With rev-vdW-DF2, we obtain for the band of the O-H stretch of weakly hydrogen-bonded OH bonded to Si (one mode per cell) at the reacting site before the step O-MoCl4* + N2H4 → O-MoCl3(NHNH2)* + HCl (earlier: MoCl5 binds at O-H and loses Cl as HCl) on α-cristobalite SiO2(101) surface with 4.9 single silanol groups per nm² (1.6 nm² supercell) a mean bond distance of the stretching bonds of 0.979 Å. Calculations on the band of the antisymmetric N-H stretch of NH2 bonded to Si (one mode per cell) at the reacting site after the step Ru(chd)(CO)3 → Ru(chd)(CO)2* + CO (chd = 1,3-cyclohexadiene) on β-Si3N4(0001) (NH2: 6.0 nm⁻², NH: 6.0 nm⁻²) (1.5 nm² supercell) with DFT (PBEsol) (remark: the product may have lower forms) yield a mean bond distance of the stretching bonds of 1.024 Å.